DFT results

(010)-oriented ordered AlAs0.6Sb0.4 surface in Cm, 6.2-Å-thick slab
functional: r2SCAN
surface energy σ: 0.77 J/m^2

Mg4Pd3Au intermetallic in R-3m, (11-20) face, 6.7-Å-thick slab
functional: PET-OMAD-S (machine-learned potential)
surface energy σ: 1.06 J/m^2

Pt2Ni8Ga intermetallic in C2/m, (110) face, 10.4-Å-thick slab
functional: HISS
near-Fermi-level density of states (DOS, window half-width ≈ 0.2 eV): 0.217 states/eV per atom
degree of spin polarisation around E_F: 1.74 %
maximum atom-resolved spin moment: 0.971 μB

copper silver oxide (Cu3Ag3O2) in P1
functional: r2SCAN
near-Fermi-level density of states (DOS, window half-width ≈ 0.4 eV): 0.259 states/eV per atom
alloy formation enthalpy from the P-31m parent compounds Ag3O and Cu3O: 25.79 meV/atom

magnesium hafnium titanium oxide (MgHfTi2O7) in C2, neutral lithium at an interstitial site, supercell size: 33 atoms
functional: DD-r²SCANH
calculated largest gap near E_F: 3.880 eV
calculated occupied-unoccupied gap: 2.137 eV
net spin magnetic moment per cell: 1 μB
maximum atom-resolved spin moment: 0.449 μB

rubidium lutetium oxide (RbLuO2) in P63/mmc, (11-20) face, 8.5-Å-thick slab
functional: PBEsol
conduction band minimum below the vacuum level: 1.11 eV

silicon(IV) oxide in P1, niobium on the silicon site (site 2 of 4), 1 of 16 replaced
functional: optB88-vdW
remark: doubtful: it includes the strain energy of another functional's geometry
substitution energy: 2.40 eV

YAgOSe in R-3m
functional: r²SCAN+rVV10
atomic volume: 18.4 A^3/atom

ZrV2Ru3 intermetallic in P4/mmm, (110) face, 4.2-Å-thick slab
functional: mBEEF
remark: doubtful: it includes the strain energy of another functional's geometry
surface energy σ: 2.35 J/m^2

SrCaAg intermetallic in C2/m, (110) face, 8.1-Å-thick slab
functional: r2SCAN
near-Fermi-level density of states (DOS, window half-width ≈ 0.2 eV): 0.749 states/eV per atom

AgAl intermetallic in C2/m, (100) face, 8.2-Å-thick slab
functional: HSE06
work function: 4.36 eV

La2Rh3Al intermetallic in R-3m
functional: HSEsol
near-Fermi-level density of states (DOS, window half-width ≈ 0.4 eV): 0.308 states/eV per atom

U4ReOsAl6 intermetallic in P-3m1, (10-10) face, 4.5-Å-thick slab
functional: rVV10
remark: doubtful: it includes the strain energy of another functional's geometry
surface energy σ: 1.68 J/m^2

Al2B2P3Sb in R3m
functional: PBEsol
isotropic aggregate V_S: 4.188 km s⁻¹
θ_D^el: 532.0 K

La4H11F in Cm
functional: PBEsol
ΔE_f: -0.90 eV atom⁻¹

Zr8Zn4In3Ga intermetallic in Immm
functional: PBEsol
near-Fermi-level density of states (DOS, window half-width ≈ 0.4 eV): 0.737 states/eV per atom
alloy formation enthalpy from the I4/mmm parent compounds Zr2ZnIn and Zr2ZnGa: 1.774 meV/atom

HfZrCN in P3m1
functional: r²SCAN+SOC
near-Fermi-level density of states (DOS, window half-width ≈ 0.4 eV): 0.217 states/eV per atom

BiAsSe3, neutral selenium monovacancy (next to 3 Bi) in a sheet, supercell size: 45 atoms
functional: HSE06
calculated largest gap near E_F: 0.857 eV
calculated occupied-unoccupied gap: 0.857 eV

Ti4In3 intermetallic, (0001)-oriented film, ~12 Å slab cut parallel to the {0001} planes of the hexagonal parent structure
functional: r2SCAN
near-Fermi-level density of states (DOS, window half-width ≈ 0.2 eV): 1.159 states/eV per atom

Ca4RhAg3 in R-3m, (10-10) surface, 7.3 Å film
functional: HSEsol
remark: doubtful: it includes the strain energy of another functional's geometry
surface energy σ: 0.78 J/m^2

2H-niobium(IV) telluride in P63/mmc, isolated sheet, 3 monolayers
functional: rVV10
work function: 5.26 eV

Y8Ge3TeSe4 in R-3m
functional: rMS-RPBEl
near-Fermi-level density of states (DOS, window half-width ≈ 0.4 eV): 0.250 states/eV per atom

Rh3Sn4 intermetallic, (100)-oriented film, thickness ~12 Å, Co replacing the outermost Rh atoms
functional: r2SCAN
remark: doubtful
work function: 4.18 eV

cobalt zirconium silicide (Co2ZrSi2) in I4/mmm, cadmium on the zirconium site, 1 of 5 replaced
functional: r²SCAN+SOC
substitution energy: 3.77 eV

magnesium mercury zinc sulfide (Mg2HgZnS4) in I-42m
functional: r²SCAN+D3(BJ)-ATM+SOC
harmonic mean of the directional hole effective masses: 0.506 m_0

barium platinum phosphide (BaPtP2) in P2/m
functional: optPBE-vdW
near-Fermi-level density of states (DOS, window half-width ≈ 0.4 eV): 0.129 states/eV per atom

titanium monosulphide in P-6m2, phosphorus on the sulfur site, 1 of 27 replaced
functional: PBEsol
substitution energy: 0.97 eV

(010)-oriented ordered LiTe0.5S1.5 surface in P21/c, 17.0-Å-thick slab
functional: LDA
E_vac − E_VBM: 6.16 eV

barium gadolinium oxide (BaGdO3) in R-3c, (10-10) face, 5.3-Å-thick slab
functional: PBEsol
surface energy σ: 0.96 J/m^2

PtCuAl intermetallic in F-43m
functional: PET-OMat-S (machine-learned potential)
longitudinal wave speed c_L in a polycrystal: 3.923 km s⁻¹
isotropic aggregate V_S: 1.061 km s⁻¹
θ_D^el: 140.8 K

Mg3IrZn8 intermetallic in P3m1, silver on the magnesium site (next to 4 Mg and 12 Zn), 1 of 9 replaced
functional: optB88-vdW
near-Fermi-level density of states (DOS, window half-width ≈ 0.4 eV): 0.245 states/eV per atom

CuAuAg7 intermetallic in P312
functional: MACE-MPA-0 (machine-learned potential)
isotropic aggregate V_S: 1.566 km s⁻¹
θ_D^el: 202.8 K